DFT results

r2SCAN+rVV10 run on half-Heusler BiCePt finished: average Bader volume per Ce atom = 21.6 Å^3, average Bader volume per Pt atom = 26.6 Å^3, average Bader volume per Bi atom = 31.5 Å^3
r2SCAN meta-GGA run on orthorhombic F4H2Mg (Fddd) finished: average Bader volume per Mg atom = 4.7 Å^3, average Bader volume per H atom = 0.8 Å^3, average Bader volume per F atom = 12.9 Å^3
r2SCAN meta-GGA run on D03 AlV3 finished: rate of change of the band gap with pressure = -8.1 meV/GPa, calculated derivative of the band gap with respect to ln V = 1.20 eV, calculated V(∂Eg^dir/∂V) = 1.20 eV, d ln μ/d ln V of the magnetic moment μ = 1.22, bulk modulus = 148 GPa
HSE06 hybrid DFT run on triclinic C18H36Cl4N8O6Pt (P-1) finished: calculated minimum direct band gap = 3.29 eV, calculated SOC-corrected band gap = 3.34 eV, calculated min. direct gap (incl. SOC) = 3.34 eV
r2SCAN meta-GGA run on tetragonal CoFe4V (P4/mmm) finished: ΔEf = -0.13 eV/atom
r2SCAN meta-GGA run on Y3Ru2Ga4 (C2/m) finished: mean Bader effective charge QB of Y = 1.64 e, mean Bader effective charge QB of Ru = -1.46 e, mean Bader effective charge QB of Ga = -0.50 e
r2SCAN meta-GGA run on cubic Rh4Sn13Sr3 (Pm-3n) finished: ΔEf = -0.51 eV/atom
r2SCAN meta-GGA run on orthorhombic In3Mg8Pd2 (Cmmm) finished: mean Bader effective charge QB of Mg = 1.43 e, mean Bader effective charge QB of Pd = -3.30 e, mean Bader effective charge QB of In = -1.62 e
r2SCAN shifted to the HSE06 gap + SOC run on tetragonal Ge2O8PaY (I-4m2) finished: direct-transition absorption onset at α = 1 × 10⁴ cm⁻¹ = 4.72 eV, calculated onset–gap separation (E_onset − E_gap) = 0.04 eV, direct-transition absorption onset at α = 10 × 10⁴ cm⁻¹ = 4.88 eV, α_dir(589 nm) = 0.00 per μm, ideal PCE at 0.5 μm absorber thickness (direct transitions only) = 0.0 %
r2SCAN + SOC run on beta-tin(II) tetraborate finished: SOC-induced valence-band spin splitting = 0.00 meV, spin-splitting energy ΔE (CB) = 0.00 meV
r2SCAN meta-GGA run on orthorhombic PtRh5Ta2 (Pbam) finished: density of states at the Fermi energy = 0.55 per eV per atom
r2SCAN+rVV10 run on triclinic C2H12N2O16S3U2 (P1) finished: ΔEf = -1.43 eV/atom